Computed values

Formula & Space group & Method & Result \\
\hline
PuPdKS$_3$ & Cmcm & DFT (r2SCAN) & conduction-band effective mass along a 3.2 m_e; electron effective mass along c 8.0 m_e \\
PdAcRbO$_3$ & C2/m & DFT (r2SCAN) & electron effective mass along the b axis 0.17 m_e; effective mass of electrons at an angle of 2° to the crystallographic a axis 1.8 m_e; electron effective mass m$_e$* at 2° from the (001) normal 32 m_e \\
V$_2$TlRb$_3$O$_8$ & P-3m1 & DFT (r2SCAN) & electron effective mass in the ab plane 6.6 m_e \\
BeRb$_2$Se$_2$ & Ibam & r2SCAN+rVV10 & conduction-band effective mass along a 0.26 m_e; electron effective mass along the b axis 0.27 m_e; electron effective mass along c 0.32 m_e \\